formula & symmetry & method & remark & energy of mixing from Ca2ZnN2 and Sr2ZnN2 in the I4/mmm structure [meV/atom] \\
\hline
orthorhombic Sr$_3$CaZn$_2$N$_4$ & Amm2 & optB88-vdW & doubtful: it includes the strain energy of another functional's geometry & 21.00 \\